binary-encounter-Bethe (BEB) theory on G0W0 levels//ωB97X-D3(BJ) predicts that gaseous MgCpH (name: (cyclopentadienyl)hydridomagnesium) (remark: not checked against measurements) has an electron ionization (EI) cross-section peak energy of 66 eV.
binary-encounter-Bethe (BEB) theory on G0W0 levels//ωB97X-D3(BJ) gives gaseous CH2=CF (name: 1-fluorovinyl radical) (remark: not checked against measurements) an electron ionization (EI) cross-section peak energy of 88 eV.
binary-encounter-Bethe (BEB) theory on G0W0 levels//ωB97X-D3(BJ) predicts that gaseous ZnMe(CH2Ph) (name: (benzyl)(methyl)zinc) (remark: not checked against measurements) has an electron ionization (EI) cross-section peak energy of 74 eV.
binary-encounter-Bethe (BEB) theory on G0W0 levels//ωB97X-D3(BJ) predicts that gaseous ICl3 (name: iodine trichloride) (remark: not checked against measurements) has an electron ionization (EI) cross-section peak energy of 64 eV.
binary-encounter-Bethe (BEB) theory on G0W0 levels//ωB97X-D3(BJ) gives gaseous 4-FC6H4NH2 (name: 4-fluoroaniline) (remark: not checked against measurements) an electron ionization (EI) cross-section peak energy of 79 eV.
binary-encounter-Bethe (BEB) theory on G0W0 levels//ωB97X-D3(BJ) predicts that gaseous GaMe2(OtBu) (name: (tert-butoxo)dimethylgallium) (remark: not checked against measurements) has an electron ionization (EI) cross-section peak energy of 76 eV.
binary-encounter-Bethe (BEB) theory on G0W0 levels//ωB97X-D3(BJ) gives gaseous SiH(NH2) (name: amidohydridosilicon) (remark: not checked against measurements) an electron ionization (EI) cross-section peak energy of 61 eV.
binary-encounter-Bethe (BEB) theory on G0W0 levels//ωB97X-D3(BJ) gives gaseous AlClBr (name: bromochloroaluminium) (remark: not checked against measurements) an electron ionization (EI) cross-section peak energy of 60 eV.
binary-encounter-Bethe (BEB) theory on G0W0 levels//ωB97X-D3(BJ) predicts that gaseous TeH (name: tellurium monohydride) (remark: not checked against measurements) has an electron ionization (EI) cross-section peak energy of 49 eV.
binary-encounter-Bethe (BEB) theory on G0W0 levels//ωB97X-D3(BJ) predicts that gaseous InHF2 (name: difluorohydridoindium) (remark: not checked against measurements) has an electron ionization (EI) cross-section peak energy of 110 eV.
binary-encounter-Bethe (BEB) theory on G0W0 levels//ωB97X-D3(BJ) gives gaseous SiH3(vinyl) (name: vinylsilane) (remark: not checked against measurements) an electron ionization (EI) cross-section peak energy of 66 eV.
binary-encounter-Bethe (BEB) theory on G0W0 levels//ωB97X-D3(BJ) gives gaseous PCl2(OSiMe3) (name: dichloro(trimethylsiloxy)phosphine) (remark: not checked against measurements) an electron ionization (EI) cross-section peak energy of 70 eV.
binary-encounter-Bethe (BEB) theory on G0W0 levels//ωB97X-D3(BJ) gives gaseous BCl2(Me-amd) (name: dichloro(N,N'-dimethylacetamidinato)borane) (remark: not checked against measurements) an electron ionization (EI) cross-section peak energy of 72 eV.
binary-encounter-Bethe (BEB) theory on G0W0 levels//ωB97X-D3(BJ) gives gaseous Te(OiPr)2 (name: diisopropoxotellurium) (remark: not checked against measurements) an electron ionization (EI) cross-section peak energy of 72 eV.
binary-encounter-Bethe (BEB) theory on G0W0 levels//ωB97X-D3(BJ) gives gaseous SnHBr (name: bromohydridotin) (remark: not checked against measurements) an electron ionization (EI) cross-section peak energy of 52 eV.
binary-encounter-Bethe (BEB) theory on G0W0 levels//ωB97X-D3(BJ) gives gaseous MgCl(SH) (name: chloro(sulfanyl)magnesium) (remark: not checked against measurements) an electron ionization (EI) cross-section peak energy of 59 eV.
binary-encounter-Bethe (BEB) theory on G0W0 levels//ωB97X-D3(BJ) predicts that gaseous SnI2 (name: tin diiodide) (remark: not checked against measurements) has an electron ionization (EI) cross-section peak energy of 50 eV.
binary-encounter-Bethe (BEB) theory on G0W0 levels//ωB97X-D3(BJ) predicts that gaseous SnMeCl (name: chloro(methyl)tin) (remark: not checked against measurements) has an electron ionization (EI) cross-section peak energy of 60 eV.
binary-encounter-Bethe (BEB) theory on G0W0 levels//ωB97X-D3(BJ) predicts that gaseous BMe(OH)2 (name: dihydroxy(methyl)borane) (remark: not checked against measurements) has an electron ionization (EI) cross-section peak energy of 85 eV.
binary-encounter-Bethe (BEB) theory on G0W0 levels//ωB97X-D3(BJ) predicts that gaseous CH2=NH (name: methanimine) (remark: not checked against measurements) has an electron ionization (EI) cross-section peak energy of 79 eV.
binary-encounter-Bethe (BEB) theory on Hartree-Fock orbitals with an ωB97M-V threshold gives gaseous As(NEtMe)2(OH) (name: bis(ethylmethylamino)(hydroxy)arsine) (remark: not checked against measurements) an electron ionization (EI) cross-section peak energy of 78 eV.